DFT results

3C-silicon carbide (#216), Mg_Si, 3C polytype, charge 0, spin 1, about C3v symmetry, nucleus: Si with 4 C at 1.84 to 1.89 Å, 1.84 Å from the atom with the most spin, mean of 3 alike
functional: DD-PBE0 on HSE06 geometries
remark: the isotropic part lacks core polarization
Fermi-contact hyperfine coupling a for silicon-29: 10.4 MHz
anisotropic HF interaction constant b for ²⁹Si (defined by A∥ = a + 2b): 0.20 MHz